Q: What does DFT-r2SCAN give for the $\mathrm{Sb_{Zr}}$ defect in Pb$_2$ZrTiO$_6$ in Cm, monoclinic (1 out of 4)?
A: The substitution energy E$_{sub}$ is 7.80 eV.